Calculated properties

Calculations on the gas-phase dissociation GaH2(OiPr)⁺ → GaH(OiPr) + H⁺ with ωB97M-V//ωB97X-D3(BJ) (remark: not checked against measurements) yield a dissociation energy at 0 K of 7.74 eV.
Calculations on the gas-phase dissociation Htriaz → (CH3)2CHNNNH + iPr (parent molecule: 1,3-diisopropyltriazene) with r2SCAN-D4//ωB97X-D3(BJ) (remark: not checked against measurements) yield a bond dissociation energy at 0 K of 2.76 eV.
With r2SCAN on r2SCAN+rVV10 geometries, we obtain for a surface Si atom (bonded to H and 2 Si, and to O of the adsorbate; level with the adsorbate-free surface's top heavy atom) beside reacted AlMe2(OiPr) (inserted into a surface Si-Si bond) on H-terminated Si(100)-(2×1) (one H per dimer atom) (coverage 0.85 × 10¹⁴ cm⁻²) (remark: other products may be lower) a Bader charge of Si (ground state) of 1.17 e and a Bader charge of Si (with the core hole, counting its charge) of 0.39 e.
With optB88-vdW//rev-vdW-DF2, we obtain for hexagonal Ti5Si3 a formation energy of -0.71 eV/atom. In experiments on it, the formation enthalpy is -579 kJ/mol (hexagonal).
Calculations on a free-standing wurtzite (P6_3mc) ZnO(0001) slab with 3 cation layers (cell: 2×2, cell area: 36 Å², adsorbates per cell: 2 × (F⁻ on positive face + H⁺ on negative face)) with r2SCAN+rVV10 (remark: not checked against measurements; sensitive to the arrangement of H; the k-mesh can miss a band edge) yield an ionisation energy (polarization's positive face) of 6.78 eV, an ionisation energy (polarization's negative face) of 5.01 eV, an electron affinity (polarization's positive face) of 5.02 eV, an electron affinity (polarization's negative face) of 3.25 eV and a calculated band gap (counting any surface states) of 1.76 eV.
Calculations on a 5-layer stack of BN in Ab Ca Ab Ba Ac stacking (site letters run upward through the stack, cations lowercase and anions uppercase) with r2SCAN+rVV10 yield a spacing between the facing atomic planes of layers 1 and 2 (from the bottom) of 3.275 Å, a spacing between the facing atomic planes of layers 2 and 3 (from the bottom) of 3.262 Å, a spacing between the facing atomic planes of layers 3 and 4 (from the bottom) of 3.273 Å and a spacing between the facing atomic planes of layers 4 and 5 (from the bottom) of 3.275 Å.
Calculations on N on O's site in amorphous In-Ga-Zn oxide (In:Ga:Zn = 2:3:1) (at an O site originally bonded to Ga at 1.85 Å, Ga at 2.02 Å, In at 2.09 Å) with hybrid DFT (HSE06) (remark: a learned potential made the glass; not checked against measurements, and a related check on crystals missed; one site in one model; includes a lasting rearrangement of the glass) yield a reaction energy of filling the O vacancy (negative if favourable) (from ½N2, charge 0 when empty and -1 when filled, Fermi level at the conduction band minimum) of 0.96 eV and a reaction energy of filling the O vacancy (negative if favourable) (from ½N2, charge +2 when empty and -1 when filled, Fermi level at the conduction band minimum) of 1.28 eV.
With DFT (r2SCAN), we obtain for Ge diffusion in the Σ9 symmetric tilt grain boundary of fcc Cu with (221) boundary plane and [1-10] tilt axis (remark: this method missed its lab check) a segregation energy from its most stable site in bulk Cu (negative if bound) of -0.24 eV.
With DFT-PBEsol, we obtain for a vanadium substitutional in fcc Ir (Fm-3m) (remark: this method missed its lab check) a relaxation volume of -1.5 Å³, a slope of the formation energy with tensile biaxial strain in the (111) plane of 53 meV/% and a slope of the formation energy with tensile strain under uniaxial stress along [100] of 15 meV/%.
With scalar-relativistic CCSD(T), we obtain for the Mo + Tc system (two neutral atoms in free space) (lowest state found, E(AB) − E(A) − E(B)) (remark: not checked against measurements) an interaction energy (0.45 Å apart) of 3624.3 eV, an interaction energy (0.5 Å apart) of 2616.8 eV, an interaction energy (0.6 Å apart) of 1478.9 eV, an interaction energy (0.7 Å apart) of 880.9 eV, an interaction energy (0.9 Å apart) of 304.2 eV and an interaction energy (1 Å apart) of 177.8 eV.
Calculations on an O atom (bonded to 1 In and 2 Ga at 1.82 to 2.21 Å) in a-InGaO (In:Ga = 1:1) (quenched structure 2, no defects) with HSE06 on r2SCAN geometries (remark: such values missed their lab check; a learned potential made the glass) yield a quadrupole coupling C_Q of ¹⁷O of 4.64 MHz.
Calculations on a Si dangling bond (backed by two Si and one Ge, a model of the Pb1 centre) near the interface of SiO2 layer on Si0.75Ge0.25(001) strained to match silicon in-plane (1.0 Å into the Si0.75Ge0.25 from interface 1, total charge 0, reaction: Si-H + HF → Si-F + H2) with DFT (r2SCAN) (remark: one path at one site in one model; not checked against measurements) yield an energy of the transition state relative to the neutral passivated site alone and HF in the gas of 1.40 eV and a reaction energy from separated reactants to separated products of -0.85 eV.
Calculations on rutile TiO2 with 2 Al for Ti and 1 O vacancy in 16 formula units (lowest arrangement found, (001) film at +1% biaxial strain, space group Cm, the ideal rutile cell's axes a ≤ b) with r2SCAN+rVV10 (remark: not checked against measurements; the rutile cell can't hold a distortion that may lower it; functionals disagree on whether it's polar; undoped rutile TiO2 comes out much too soft; includes local shifts around the defects) yield a mean polar displacement of Ti along a of 0.032 Å, a mean polar displacement of Ti along b of 0.032 Å and a mean polar displacement of Ti along c of 0.013 Å.
With HSE06 at r2SCAN's lattice, we obtain for interstitial C next to interstitial H in 4H-SiC (P63mc) (4H polytype, charge +1, Cs symmetry, local vibrational mode: the highest of 6, mainly a stretch of C-H) a harmonic wavenumber of 2978 cm-1.
Calculations on the gas-phase ligand-exchange reaction AlF3 + TiCl4 → AlClF2 + TiCl3F with PBE0-D3(BJ)//ωB97X-D3(BJ) (remark: not checked against measurements) yield a reaction enthalpy at 298 K of -1.6 kJ/mol.
With ωB97M-V//ωB97X-D3(BJ), we obtain for the SH⁺ + Ta(SH)2 + 2e⁻ fragmentation channel of gas-phase Ta(SH)3 under electron impact (remark: not checked against measurements; a ground state's spin is unsure; the neutral has a lower form) a thermochemical threshold energy at 0 K of 14.16 eV.
With r2SCAN on r2SCAN+rVV10 geometries, we obtain for a surface O atom (bonded to 3 Ti; 0.6 Å below the surface's top heavy atom; one of 6 alike) of bare, unpassivated (101) surface of the anatase polymorph of TiO2 a Bader charge of O (ground state) of -1.21 e and a Bader charge of O (with the core hole, counting its charge) of -0.77 e.
Calculations on the [MoOF2(OH)2]⁻ anion in water (distorted trigonal bipyramidal, doublet) with ωB97M-V/SMD//B3LYP-D4 with no outer waters yield a HOMO energy of -8.566 eV, a LUMO energy (may be a diffuse state) of 0.572 eV, a continuum solvation energy of -253.2 kJ/mol and a dipole moment (about the center of mass) of 3.72 D.
Calculations on a V_Mo center in Al8Mo3 (C2/m) (beta = 101°) with RPBE (remark: the same calculation in r2SCAN missed its lab check on diffusion in compounds; a lower path may exist; uses lower magnetic states in which it wasn't relaxed; the path runs obliquely to this direction) yield a migration barrier (along a) of 4.08 eV and an activation energy of diffusion, formation plus migration (along a, stoichiometric crystal at 300 °C) of 5.66 eV.
Calculations on a surface Hf atom (bonded to 5 O, and to O of the adsorbate; 0.9 Å below the adsorbate-free surface's top heavy atom) beside reacted acetic acid (split into C2H3O (on Hf and O) and OH (on Hf)) on bare, unpassivated (001) surface of the monoclinic polymorph of HfO2 (coverage 0.95 × 10¹⁴ cm⁻²) with r2SCAN ΔSCF on r2SCAN+rVV10 geometries (remark: its lab check passed, but had no case like this; the surface is metastable, as it has a lower form; its calibration, in a metal, may not carry over; other products may be lower; less sure for a transition metal in a compound) yield a core-level Hf 4f7/2 binding energy (from the vacuum level of the adsorbate-free surface, calibrated to one measured line) of 22.00 eV.
With HISS, we obtain for an O vacancy with 2 N in place of 2 O beside it near the interface of amorphous HfO2 on amorphous In2O3 (0.6 angstroms inside the In2O3 (amorphous) from interface 1) (remark: one site in one model; one charge is only metastable; the glass itself may hold the carrier; includes a wider rearrangement of the stack; an unsure charge correction; the same calculation in HSE06 missed its lab check) a transition level above valence band of amorphous In2O3 (+2/+1) of 3.04 eV and a transition level above valence band of amorphous In2O3 (+2/0) of 3.22 eV.
With DFT (r2SCAN), we obtain for an In atom (bonded to 5 O and 1 H; to 5 O without the defect; 1.91 Å from the defect) at an O vacancy holding one H (charge -1; as H on metal; the missing O was bonded to 2 In and 2 Zn; nearest metals Zn at 1.9 Å, In at 2.0 Å, In at 2.5 Å, Zn at 2.8 Å and In at 3.5 Å) in a-InGaZnO4 (cooling rate 270 K/ps) (remark: such values missed their lab check, which had only other elements; a learned potential made the glass; metals trap two of the electrons, and in HSE06 such forms are almost never as stable as charge +1; includes a lasting rearrangement of the glass) a quadrupole coupling C_Q of ¹¹⁵In of 234 MHz and a field-gradient asymmetry η of 0.13.
Calculations on the reactant complex of the gas-phase abstraction GaF3 + CH3 → GaF2 + CH3F (doublet) with ωB97M-V//ωB97X-D3(BJ) (remark: not checked against measurements) yield an enthalpy at 298 K relative to the separated reactants of -48.2 kJ/mol.
With ωB97M(2)//PBE0-D3(BJ), we obtain for the gas-phase reaction FeCpCl(CO)2 → FeCl(CO)2 + Cp (remark: not checked against measurements; far from the other functionals; a ground state's spin is unsure) a bond dissociation enthalpy at 298 K of 460.7 kJ/mol.
Calculations on e + SiH2(NCO) → H + SiH(NCO)+ + 2e (dissociative ionization, gas phase) with PBE0-D3(BJ)//ωB97X-D3(BJ) (remark: not checked against measurements) yield a thermochemical threshold energy at 0 K of 11.28 eV.
Calculations on the gas-phase dissociative electron attachment e⁻ + TMDSO → CH3SiH(O)CH3⁻ + SiHMe2 (parent molecule: 1,1,3,3-tetramethyldisiloxane) with r2SCAN-D4//ωB97X-D3(BJ) (remark: not checked against measurements) yield a thermochemical threshold energy at 0 K of 2.56 eV.
With RPBE ΔSCF on r2SCAN+rVV10 geometries, we obtain for a surface Mo atom (bonded to H and 10 Mo, and to 2 C of the adsorbate; level with the adsorbate-free surface's top heavy atom) beside the adsorbed product of the step Cu(acac)2 → Cu(acac)* + acac* on clean Mo(110) (coverage 0.89 × 10¹⁴ cm⁻²) (remark: its lab check passed, but had no case like this; the product may have lower forms) a core-level Mo 3d5/2 binding energy (from the Fermi level, calibrated to one measured line) of 227.71 eV and a core-level Mo 3d5/2 binding-energy shift (relative to the substrate's own line) of -0.18 eV.
Calculations on SiCl4 adsorbed on dehydrated surface of amorphous SiO2 bearing strained, exposed Si centers and 1.4 free OH groups per square nanometer (1.45 nm² surface unit cell, gas-phase pressure of 10 Pa) with transition-state theory on r2SCAN+rVV10 (remark: not checked against measurements; one patch of a glass that a learned potential made; the slab has a lower form) yield a log10 of the equilibrium fractional coverage by the intact molecule, ignoring reactions (250 °C) of -7.3.
With PBE0-D3(BJ), we obtain for gaseous [Mo(NMe2)5]2 (remark: a ground state's spin is unsure) an energy of the broken-symmetry singlet relative to the triplet of 0.0 kJ/mol.
Calculations on the reaction Ru(dmbd)(CO)2* → Ru(CO)2* + dmbd* on Ru(10-11) (dmbd: 2,3-dimethylbutadiene) with r2SCAN+rVV10//rev-vdW-DF2 (remark: the same calculation in rev-vdW-DF2 missed its lab check; DFT didn't follow the whole path) yield an activation barrier from the adsorbed reactant of 0.59 eV.
Calculations on the gas-phase DEA reaction MoO2Cl(NH2) + e⁻ → MoO2(NH2) + Cl⁻ with B2GP-PLYP-D3(BJ)//ωB97X-D3(BJ) (remark: not checked against measurements) yield a thermochemical threshold energy at 0 K of 0.92 eV.
With r2SCAN+rVV10, we obtain for a free-standing (101) film of 6 cation layers cut from tetragonal (P42/nmc) Hf0.5Zr0.5O2 (indexed on a 3.6 × 3.6 × 5.2 Å cell, Hf and Zr in alternate planes, bare) (remark: not checked against measurements) a surface energy (mean of both faces) of 1.51 J/m2, an energy relative to the bulk monoclinic (P21/c) phase of 448.7 meV per cation, an energy of the crystal that it was cut from relative to the bulk monoclinic (P21/c) phase of 94.9 meV per cation and a magnitude of the difference between its faces' vacuum levels of 0.02 eV.